r2SCAN run on RaN2 (space group C2/c), +1.5% biaxial strain in the (010) plane finished: N(E) within ~0.2 eV of EF = 0.592 states/eV per atom, E(ε) − E(0) = 1.952 meV per atom, direction-averaged in-plane stress σip (positive for tension) = 1.194 GPa